First-principles data

Q: What does r2SCAN meta-GGA give for Bi2MgTiO6 [P2_1/c]?
A: The heat of formation is -2.23 eV/atom.

Q: What does r2SCAN+rVV10 give for quaternary Heusler TiVCrAl?
A: The heat of formation is -0.27 eV/atom.

Q: What does r2SCAN+U+rVV10 give for VOF [Pmn21]?
A: The heat of formation is -2.85 eV/atom.

Q: What does GGA-PBE give for AgMnF6 [P-1]?
A: The heat of formation is -1.89 eV/atom.

Experiment gives HgF2 (Fm-3m) a formation enthalpy of -405 kJ/mol (298 K).
Task: estimate the GGA-PBE result for HgF2 [P-62m].
Answer: heat of formation -1.34 eV/atom

Task: estimate the PBE0 result for Rb2NaInF6 [P-3m1].
Answer: heat of formation -2.77 eV/atom

Q: What does HSE06+D3 give for matlockite-type BaIF [P4/nmm]?
A: The heat of formation is -3.18 eV/atom.

Task: estimate the r2SCAN+rVV10 result for RbAcSiSe4 [P2_1].
Answer: heat of formation -1.53 eV/atom

Q: What does r2SCAN meta-GGA give for SrEu2F6 [Immm]?
A: The heat of formation is -4.14 eV/atom.

Task: estimate the r2SCAN meta-GGA result for MgRhB [F-43m].
Answer: heat of formation 0.38 eV/atom

As measured, Ca3V2O8 (R3c) has a formation enthalpy of -3782.5 kJ/mol (298 K).
Q: What does r2SCAN meta-GGA give for Ca3V2O8 [C2/m]?
A: The heat of formation is -3.08 eV/atom.

Measurements on NbBr5 (monoclinic) find a formation enthalpy of -556 kJ/mol (298 K).
Task: estimate the r2SCAN+D4 result for NbBr5 [P-1].
Answer: heat of formation -1.02 eV/atom